Compound	Space group	System	Functional	Remark	Impurity–vacancy binding energy (positive if attractive) [eV]
cubic nickel monoaluminide (NiAl)	Pm-3m	Mo diffusing by the vacancy mechanism, on Ni's site, paired with a vacancy of Ni	r²SCAN	not checked against measurements	0.11